Computed values

| compound | symmetry | case | functional | remark | result |
|---|---|---|---|---|---|
| SnInI3 | #12 | (110) face, 4.3 Å thick film | r2SCAN meta-GGA | - | ionization potential 5.96 eV |
| ordered Mg2In2.5Ga0.5 | #123 | (101) face, 12.8 Å thick film | HSE12s | doubtful: the cells may differ in a second way, such as a distortion that only some of them made, so their differences needn't come from the stated change | density of states within about 0.2 eV of the Fermi level 0.396 states/eV per atom |
| ordered Ta0.5Nb0.5W2Mo | #115 | neutral V_Ta defect, 32 atoms per supercell, pure elements as reference | HSE06 hybrid DFT | doubtful: it includes the strain energy of another functional's geometry | formation energy 5.19 eV |
| ZrPtPd2 | Cmcm | (001) surface, 9.2 Å film | HSE06 hybrid DFT | - | work function 4.84 eV |
| Zr4C3O | #65 | neutral H_i defect, 32-atom supercell | HISS | - | density of states within about 0.4 eV of the Fermi level 0.188 states/eV per atom |
| NiLiK2F6 | #225 | Cs_K defect, 1 in every 6 substituted | r2SCAN meta-GGA | doubtful: the cell isn't fully relaxed | density of states within about 0.4 eV of the Fermi level 0.152 states/eV per atom; spin polarisation near the Fermi level 19.68 %; net spin moment of the cell 4.239 μB; largest spin moment on one atom 2.066 μB |
| ordered AlP0.5Sb0.5 | #8 | - | HSE12s | - | calculated widest gap near the Fermi level 1.335 eV; calculated gap between filled and empty levels 1.335 eV |
| Au2PdTi | #59 | - | DFT (PBEsol) | - | formation energy -0.49 eV/atom |